Formula & Space group & System & Method & Result & measured \\
\hline
Ta2GaC MAX phase & P63/mmc & +2.4% uniaxial strain along [1-100], other dimensions held & MACE-MPA-0 (machine-learned potential) & lowest ω$_{opt}$(Γ) (< 0 if imaginary) 58.04 cm^-1 & - \\
hexagonal ordered Zn$_{0.25}$Mg$_{0.75}$ & P$\bar{6}$m2, No. 187 & - & HSE06 & lowest ω$_{opt}$(Γ) (< 0 if imaginary) 82.51 cm^-1 & - \\
orthorhombic SiV$_{5}$ & Cmmm, No. 65 & - & r²SCAN & lowest ω$_{opt}$(Γ) (< 0 if imaginary) 144.8 cm^-1 & - \\
tetragonal As$_{4}$BeGe$_{2}$Zn & I$\bar{4}$2m, No. 121 & - & PET-OMat-S (machine-learned potential) & lowest ω$_{opt}$(Γ) (< 0 if imaginary) 86.89 cm^-1 & - \\
rhombohedral Ca$_{2}$Pt$_{3}$Si & R$\bar{3}$m, No. 166 & - & PBEsol & lowest ω$_{opt}$(Γ) (< 0 if imaginary) 78.01 cm^-1; phonon-limited in-plane resistivity ρ$_{ab}$ at room temperature 28.93 μΩ cm; phonon-limited electrical resistivity ρ$_{c}$ at room temperature 13.18 μΩ cm; electron-phonon coupling constant λ 0.449; electronic mean free path ℓ at room temperature 7.249 nm & - \\
rhombohedral GST124 (GeSb$_{2}$Te$_{4}$) & R3m, No. 160 & +2.25% shear deformation between [1$\bar{1}$00] and [0001] & LDA & lowest ω$_{opt}$(Γ) (< 0 if imaginary) 38.31 cm^-1 & - \\
orthorhombic Br$_{4}$Li$_{2}$Mg & Cmmm, No. 65 & +2.25% shear deformation between [100] and [001] & PBE0 & lowest ω$_{opt}$(Γ) (< 0 if imaginary) 61.10 cm^-1 & - \\
hexagonal AsLaSb & P$\bar{6}$m2, No. 187 & - & SevenNet-l3i5 (machine-learned potential) & lowest ω$_{opt}$(Γ) (< 0 if imaginary) 67.04 cm^-1 & - \\
trigonal Cd$_{5}$HgSe$_{6}$ & P3m1, No. 156 & - & PBEsol & lowest ω$_{opt}$(Γ) (< 0 if imaginary) 18.46 cm^-1; mean phonon thermal conductivity κ$_{ph}$ at a temperature of 300 K 2.475 W m⁻¹ K⁻¹; in-plane (⊥ c) lattice thermal conductivity at room temperature 2.705 W m⁻¹ K⁻¹; lattice thermal conductivity (κ$_{xx}$ + κ$_{yy}$ + κ$_{zz}$)/3 at room temperature with one isotope per element 2.512 W m⁻¹ K⁻¹ & - \\
ilmenite CoMnO$_{3}$ & - & - & r²SCAN & lowest ω$_{opt}$(Γ) (< 0 if imaginary) 168.7 cm^-1 & - \\
geikielite (magnesium titanate) & R$\bar{3}$, No. 148 & -2.4% [1$\bar{1}$00] uniaxial strain & r²SCAN & lowest ω$_{opt}$(Γ) (< 0 if imaginary) 226.4 cm^-1; ⟨ε$_{∞}$⟩ 4.375; long-wavelength index of refraction (isotropic average) 2.092 & unstrained MgTiO3 (geikielite (hexagonal), R-3): refractive index 2.19 (mean index) \\
OsSb4 & C2221 & - & PET-OMat-S (machine-learned potential) & lowest ω$_{opt}$(Γ) (< 0 if imaginary) 54.07 cm^-1 & - \\